| Compound | Space group | Case | experiment | Method | Calculated band gap [eV] |
|---|---|---|---|---|---|
| Al3In2BN6 | P1 | - | - | hybrid DFT (HSE06) | 3.54 |
| TiRuGe2O8 | Imm2 | - | - | DFT (r2SCAN) | 0.77 |
| CaPd₂P₂ | I4/mmm | - | band gap = 0 eV (ThCr2Si2 type, a metal, no gap) | DFT-PBEsol | 0.00 |
| PdNi2 | I4/mmm | (101) surface, 10.3 Å film | - | DFT (LDA) | 0.00 |